Compound & Symmetry & Functional & Result \\
\hline
SrIrAl$_{9}$ & P6$_{3}$/mmc, no. 194 & DFT (r2SCAN) & magnitude of e²qQ/h at the Ir site 92.8 MHz; highest-frequency Ir NQR line 46.4 MHz \\
Mn(OH)Cl & Pnma, no. 62 & r2SCAN+U+rVV10 & root-mean-square displacement of Mn along one axis at 298 K 0.127 Å; root-mean-square displacement of O along one axis at 298 K 0.118 Å; root-mean-square displacement of H along one axis at 298 K 0.200 Å; root-mean-square displacement of Cl along one axis at 298 K 0.122 Å \\